First-principles data

Calculations on interstitial iron (Fe_{i}) diffusion in 4H-SiC (path: the lowest for long-range travel within one plane, charge +2) with DFT (r2SCAN) (remark: a change of spin could lower the barrier; a rival form or path lies close; the supercell may bias an open shell's anisotropy; not checked against measurements) yield a slope of the migration barrier with tensile biaxial strain in the (001) plane of -160 meV/%, a slope of the migration barrier with tensile strain under uniaxial stress along [100] (minimum over orientations) of -129 meV/% and a slope of the migration barrier with tensile strain under uniaxial stress along [100] (maximum over orientations) of 6 meV/%.

With hybrid DFT (HSE06), we obtain for Co migration by the interstitial mechanism in HfO2 (Pca21) (path: the lowest for long-range travel along one line, charge +3) (remark: a change of spin could lower the barrier; the supercell may bias an open shell's anisotropy; not checked against measurements) a slope of the migration barrier with tensile biaxial strain in the (001) plane of 68 meV/% and a slope of the migration barrier with tensile strain under uniaxial stress along [100] of 61 meV/%.